* Rb(UO$_{2}$)$_{2}$(C$_{2}$O$_{4}$)$_{2}$(OH)·2H$_{2}$O (space group P2$_{1}$/m): r²SCAN+U formation enthalpy -1.9 eV/atom
* La5Rh2Bi (space group I4/mcm): r2SCAN formation enthalpy -0.8 eV/atom
* ZnO (space group Pbca): r2SCAN formation enthalpy -1.6 eV/atom [measured: ZnO (zincite, P63mc): formation enthalpy -348.28 kJ/mol, or -1.8048 eV/atom (298 K)]
* As$_{3}$Sb$_{2}$Sc$_{6}$Te (space group C2/m): r2SCAN formation enthalpy -1.4 eV/atom
* AsAu$_{2}$SbSr$_{2}$ (space group P$\bar{6}$m2): r²SCAN+rVV10 formation enthalpy -1.0 eV/atom
* BaIn$_{4}$Pd$_{4}$ (space group I4/m): r2SCAN formation enthalpy -0.5 eV/atom
* Ag$_{3}$InSc$_{4}$ (space group R$\bar{3}$m): r2SCAN formation enthalpy -0.3 eV/atom
* divanadium hydride (space group C2/m): r2SCAN formation enthalpy -0.2 eV/atom